tetragonal Ca4YSe5 (I4/mmm), (110) surface, d_slab = 11.6 Å by r²SCAN → work function 2.28 eV
NbSn2S6 (R-3), sheet, 2 layers by HSE06+D3(BJ) (remark: doubtful: the cells may differ in a second way, such as a distortion that only some of them made, so their differences needn't come from the stated change) → work function 5.98 eV
Y3Ir2NiAl3 (P-62m), (10-10) surface, 6.0 Å film by GGA-PBEsol → work function 3.24 eV
hexagonal Pt2Te (P63/mmc), (11-20) surface, d_slab = 7.8 Å by r²SCAN → work function 5.00 eV
trigonal Sr2LaTe3 (P-3m1), (11-20) surface, d_slab = 9.2 Å by HSE (remark: doubtful) → work function 2.68 eV
Au6Sn2Bi (C2/c), (001) surface, 7.0 Å film by r²SCAN+D3(BJ) → work function 4.34 eV
hexagonal ScFe6Ge6 (P6/mmm), (10-11) surface, d_slab = 11.3 Å by GGA-PBEsol (remark: not the ground state) → work function 4.65 eV
NbMoS3Se, As substituting for Se in a sheet, 1 in 6 by mTASK (remark: doubtful) → work function 5.71 eV
tetragonal CaZn3Ga (I4mm), (100) surface, d_slab = 8.3 Å by WC → work function 3.49 eV
orthorhombic Ti6CoCu5 (Cmm2), (010) surface, d_slab = 19.4 Å by GGA-PBEsol → work function 4.32 eV
Ta5Mn4Fe (P4/mmm), (110) surface, 8.6 Å film by GGA-PBEsol → work function 4.71 eV
monoclinic ordered Hf0.5Ti0.5Se2 (C2/m), 2D form, 2 ML by optPBE-vdW → work function 5.55 eV
tetragonal Ta3Ru4Al (P4/mmm), (110) surface, d_slab = 4.3 Å by r²SCAN+SOC → work function 4.54 eV
orthorhombic Au7Zn2Ga2 (Imm2), (010) surface, d_slab = 12.4 Å by r²SCAN → work function 4.77 eV
NbWMo, (110)-oriented slab, thickness ≈ 8 Å, indexed as {10-10} in the underlying hexagonal cell by r²SCAN → work function 3.99 eV
Ti2CF2, V_{F}^{0} in a sheet, calculated in a cell of 45 atoms by MS1 (remark: doubtful) → work function 4.35 eV